{"compound": "amorphous In-Ga-Zn-O (In:Ga:Zn = 10:1:1)", "system": "12 O atoms (those within 4 Å of the defect) at interstitial H (charge -1; as H on metal; nearest metals In at 1.8 Å, In at 2.7 Å, In at 2.7 Å, In at 3.1 Å and In at 3.1 Å)", "method": "r2SCAN", "remark": "not checked against measurements; a learned potential made the glass; usually not the lowest form at this charge; without the cell's charged background, about 0.2 eV higher per unit of positive charge", "mean initial-state O 1s binding-energy shift (relative to the same atoms without the defect) [eV]": -0.16}
{"compound": "clean anatase TiO2(101) surface", "system": "Cl atom (in Cl3MoO; bonded to Mo; Cl-Mo 2.29 Å) of reacted MoOCl4 (split into Cl3MoO (on O and Ti) and Cl (on Ti)), surface coverage 0.86 nm⁻²", "method": "r2SCAN+rVV10", "remark": "other products may be lower", "height above the adsorbate-free surface's top heavy atom [Å]": 4.0}
{"compound": "gas-phase dissociative ionization e⁻ + TiCpH → TiH + Cp⁺ + 2 e⁻", "method": "PBE0-D3(BJ)//ωB97X-D3(BJ)", "remark": "not checked against measurements", "thermochemical threshold energy at 0 K [eV]": 12.51}
{"compound": "gas-phase reaction ZrEt(OMe)3 → ZrEt(OMe)2 + OMe", "method": "r2SCAN-D4//PBE0-D3(BJ)", "remark": "not checked against measurements", "bond dissociation enthalpy at 298 K [kJ/mol]": 462.3}
{"compound": "gaseous Ir(N2)⁻", "system": "singlet, anion of: (dinitrogen)iridium", "method": "ωB97X-D3(BJ)", "remark": "a ground state's spin is unsure", "zero-point energy [eV]": 0.219}
{"compound": "H-covered Ge(001)-2×1, with its top layer of Si", "system": "band of the Si-H stretch of SiH2 bonded to two Ge (4 modes per cell) at the reacting site before the step H* + H* → H2(g) (with both atoms from the first of two neighbouring top atoms that aren't dimerised (SiH-H and SiH-H); each site atom also has an outer H), cell area 2.6 nm²", "method": "r2SCAN+rVV10", "harmonic wavenumber of the band's lowest mode [cm-1]": 2155, "harmonic wavenumber of the band's highest mode [cm-1]": 2202, "harmonic wavenumber (as seen by a field normal to the surface) [cm-1]": 2185, "harmonic wavenumber (as seen by a field parallel to the surface) [cm-1]": 2167}
{"compound": "InGaZnO4", "space_group": "P2/m, #10", "system": "point defect Sn_Ga, Ga and Zn ordered in rows, charge +1, atom: Ga with 5 O at 1.88 to 2.25 Å, 3.2 Å from the defect", "method": "r2SCAN ΔSCF", "remark": "such values missed their lab check, which had only other elements", "core-level Ga 2p binding-energy shift (relative to the perfect crystal) [eV]": 0.54, "initial-state part of the Ga 2p shift (relative to the perfect crystal) [eV]": 0.54, "final-state (screening) part of the Ga 2p shift (relative to the perfect crystal) [eV]": 0.00}
{"compound": "gas-phase dissociative electron attachment e⁻ + AlMe(OiPr) → AlMe + OiPr⁻", "method": "PBE0-D3(BJ)//ωB97X-D3(BJ)", "remark": "not checked against measurements", "thermochemical threshold energy at 0 K [eV]": 1.77}
{"compound": "clean Mo(110)", "system": "Cl atom (bonded to 3 Mo of the surface; one of 3 alike) of the adsorbed product of the step TiCl2* → TiCl* + Cl* (earlier: TiCl4 dissociates at its bond to Cl, then the fragment gives Cl to the face), surface coverage 0.89 nm⁻²", "method": "RPBE ΔSCF on r2SCAN+rVV10 geometries", "remark": "its lab check passed, but had no case like this; the product may have lower forms", "core-level Cl 2p3/2 binding energy (from the Fermi level, calibrated to one measured line) [eV]": 199.38}
{"compound": "the (10-15) twin boundary in WC-type MoP", "method": "r2SCAN", "remark": "not checked against measurements", "work of cleaving the perfect crystal on the boundary's planes [J/m²]": 5.70}
{"compound": "isolated slab with 5 metal-atom layers built from bulk antipolar Pbca HfO2 in the (210) orientation", "system": "indices based on a 10.0 × 5.2 × 5.0 Å unit cell, bare surfaces", "method": "r2SCAN+rVV10", "remark": "the same calculation in HSE06 missed its lab check; the k-mesh can miss a band edge", "ionisation energy (from the bulk band edge, face with the higher vacuum level) [eV]": 6.49, "ionisation energy (from the bulk band edge, face with the lower vacuum level) [eV]": 6.40}
{"compound": "bare MgO(100)", "system": "C atom (bonded to 2 H, O and C) of intact adsorbed EtOH, coverage 0.71 per nm²", "method": "r2SCAN on r2SCAN+rVV10 geometries", "Bader charge of C (ground state) [e]": 0.49, "Bader charge of C (with the core hole, counting its charge) [e]": -0.56, "adsorbate's gain of Bader electrons with the core hole (which overstates the charge transfer)": 0.12}
{"compound": "ferroelectric LiNbO3", "system": "point defect P_Nb", "method": "r2SCAN", "Bader charge of the P atom (defect charge +4) [e]": 3.88, "Bader charge of the P atom (defect charge +2) [e]": 3.87, "Bader charge of the P atom (defect charge 0) [e]": 3.86}
{"compound": "the gas-phase ligand exchange HfF4 + Si2H6 → HfHF3 + SiH3SiH2F", "method": "ωB97X-D3(BJ)", "reaction entropy at 298 K and 1 bar [J/(mol K)]": 27.1, "zero-point contribution to the reaction enthalpy [kJ/mol]": -0.9}
{"compound": "a-In-Ga-O (cation ratio In:Ga = 1:2)", "system": "O atom (bonded to 1 In and 2 Ga at 1.85 to 2.07 Å) (the lower in coupling of 2 such), defect-free, melt-quenched sample 1", "method": "r2SCAN", "remark": "such values missed their lab check; a learned potential made the glass", "quadrupole coupling C_Q of ¹⁷O [MHz]": 4.59, "field-gradient asymmetry η": 0.20}
{"compound": "the bcc W(110) / Al-terminated θ-CuAl2(110) junction", "system": "listed from the bottom up, matched at 11:4 surface cells, strained by up to 2.3%, each crystal's close-packed rows turned from the last one's by 13°", "method": "PBEsol", "remark": "the same calculation in r2SCAN missed its lab check; an idealized interface; a lower structure may exist", "work of adhesion (between the lower W and the upper CuAl2) [J/m²]": 3.74}
{"compound": "substitutional Si on Sc sites at the Σ5 (210)[001] STGB in L1₂ Al3Sc", "system": "0.89 solutes per nm² of boundary", "method": "PBEsol + Landauer transport", "remark": "the same calculation in r2SCAN missed its lab check on pure metals' clean boundaries; may not be converged", "specific resistance added to the clean boundary's [fΩ m²]": 0.31, "specific resistance [fΩ m²]": 1.78, "mean electron reflection probability [%]": 50.8, "Landauer conductance per area [×10¹⁵ S/m²]": 0.2847}
{"compound": "an isolated pair of neutral Si and Kr atoms", "system": "lowest electronic state found, classical scattering by the repulsive part of the potential, Kr striking Si at rest, by laboratory energy", "method": "scalar-relativistic r2SCAN", "remark": "not checked against measurements", "nuclear stopping cross section (at 398 eV) [eV Å²]": 584, "nuclear stopping cross section (at 1195 eV) [eV Å²]": 969, "nuclear stopping cross section (at 3984 eV) [eV Å²]": 1560, "nuclear stopping cross section (at 11951 eV) [eV Å²]": 2160}
{"compound": "otherwise clean Ge(001) 2×1 surface with one substitutional C atom dimerised with the first atom", "system": "reaction Cl* + H* → HCl(g) (recombinative desorption) at neighbouring atoms of two dimers in one row (Ge-Cl and Ge-H), 2.56 nm² surface cell", "method": "RPBE//r2SCAN+rVV10", "remark": "not checked against measurements", "reaction energy (to the separated products) [eV]": 0.97, "reaction energy (to the adsorbed products, before desorption) [eV]": 1.12, "desorption energy of the gaseous product [eV]": -0.15}
{"compound": "unimolecular decomposition WF2(NH2)⁻ → F⁻ + WF(NH2) in vacuum", "method": "ωB97M-V//ωB97X-D3(BJ)", "remark": "not checked against measurements; a ground state's spin is unsure", "dissociation energy at 0 K [eV]": 3.06}
{"compound": "H-terminated Si(100)-(2×1) (one H per dimer atom)", "system": "band of the rock of CH3 bonded to Si (mixed with the antisymmetric Si-C stretch of CH3 bonded to Si; the 2nd highest in wavenumber of 3 such; 2 modes per cell) at the reacting site after the step Si-H* + SiMe3Cl → Si-SiMe3* + HCl, cell area 1.2 nm²", "method": "rev-vdW-DF2", "remark": "not checked against measurements; the product may have lower forms", "infrared intensity (per cell, field normal to the surface) [km/mol]": 0.7}
{"compound": "Y3Al5O12 garnet", "system": "point defect Si_i", "method": "r2SCAN with HSE06 band edges", "remark": "a lower state may be missing; an unsure finite-size correction; such peaks were too low in GaN", "emission peak if radiative (hole capture at charge +2) [eV]": 1.93}
{"compound": "(101) surface of α-cristobalite SiO2 with 4.9 Si–H bonds per nm²", "system": "reaction HfCl4 → HfCl3* + Cl* (opening one of the surface's Si-O bonds), at a gas pressure of 10 Pa, in a 1.63 nm² simulation cell", "method": "transition-state theory on r2SCAN+rVV10", "remark": "this method missed its lab check on sticking probabilities; the product can fall back, so it assumes a further step that takes 1 s; with estimated vibrations", "log10 of the net rate per site in s⁻¹, ignoring competing reactions (150 °C)": -22.0, "log10 of the net rate per site in s⁻¹, ignoring competing reactions (250 °C)": -20.4, "log10 of the net rate per site in s⁻¹, ignoring competing reactions (350 °C)": -19.3, "log10 of the net rate per site in s⁻¹, ignoring competing reactions (450 °C)": -18.5}
{"compound": "zinc-blende InP", "space_group": "F-43m", "system": "Ga on P's site, net spin 1 μB at charge -1 and 0 μB at charge -2", "method": "HSE06", "remark": "such values missed their lab check", "emission width at 0 K (hole capture at charge -2) [eV]": 0.15}
{"compound": "pseudomorphic Re overlayer on Pt(110)", "method": "r2SCAN+rVV10", "biaxial misfit strain (positive if stretched) (against fcc (110) at the same volume per atom) [%]": 1.2}
{"compound": "AlB2-type ScB2", "space_group": "P6/mmm", "system": "(11-20) top surface, current in that plane and perpendicular to [0001], single crystal with fully diffuse surfaces", "method": "r2SCAN + a Boltzmann size-effect model", "remark": "not checked against measurements; its bulk resistivity comes from a calculation that missed its lab check", "square-wire resistivity at 295 K (5 nm wide) [μΩ cm]": 26.2, "square-wire resistivity at 295 K (10 nm wide) [μΩ cm]": 17.3, "square-wire resistivity at 295 K (20 nm wide) [μΩ cm]": 12.6}
{"compound": "isolated Zn⁰–Ge⁰ atom pair", "system": "energetically lowest electronic state obtained", "method": "scalar-relativistic r2SCAN", "highest occupied orbital energy (2 Å apart) [eV]": -5.00, "highest occupied orbital energy (2.2 Å apart) [eV]": -4.81}
{"compound": "amorphous In-Ga-Zn-O (In:Ga:Zn = 2:1:2)", "system": "O atom (bonded to 4 In and 1 Zn; 3.65 Å from the defect) at an O vacancy (charge +2; the missing O was bonded to 2 Ga and 1 Zn; nearest metals Zn at 2.1 Å, Ga at 2.3 Å, Ga at 2.8 Å, Zn at 3.1 Å and In at 3.1 Å)", "method": "r2SCAN", "remark": "such values missed their lab check; a learned potential made the glass", "quadrupole coupling C_Q of ¹⁷O [MHz]": -2.14, "field-gradient asymmetry η": 0.69}
{"compound": "the gas-phase ion-pair formation e⁻ + NHMe → CH3⁺ + NH⁻ + e⁻", "system": "parent molecule: methylaminyl radical", "method": "r2SCAN-D4//ωB97X-D3(BJ)", "remark": "not checked against measurements", "thermochemical threshold energy at 0 K [eV]": 13.07}
{"compound": "Li2CuP", "space_group": "P63/mmc, #194", "system": "structure optimized with r2SCAN", "method": "HSE06", "ballistic conductance per area (across the (0001) plane) [×10¹⁵ S/m²]": 0.0497, "ballistic conductance per area (across the (10-10) plane) [×10¹⁵ S/m²]": 0.121, "ballistic conductance per area (across the (11-20) plane) [×10¹⁵ S/m²]": 0.120, "ballistic conductance per area (across the (10-11) plane) [×10¹⁵ S/m²]": 0.114}
{"compound": "Cu", "system": "interstitial hydrogen (H_i) diffusion, path: the lowest for long-range travel", "method": "PBEsol", "remark": "this method missed its lab check", "migration volume (positive if pressure raises the barrier) [Å³]": 1.3, "slope of the migration barrier with tensile biaxial strain in the (111) plane (minimum over orientations) [meV/%]": -48, "slope of the migration barrier with tensile biaxial strain in the (111) plane (maximum over orientations) [meV/%]": -7, "slope of the migration barrier with tensile strain under uniaxial stress along [100] [meV/%]": -2}
{"compound": "D022-TiGa3", "space_group": "I4/mmm, #139", "method": "RPBE + Boltzmann transport", "remark": "the same calculation in r2SCAN missed its lab check", "phonon-limited resistivity at 373 K (along a) [μΩ cm]": 17.2, "phonon-limited resistivity at 373 K (along c) [μΩ cm]": 19.3, "phonon-limited resistivity at 373 K (averaged over directions) [μΩ cm]": 17.8}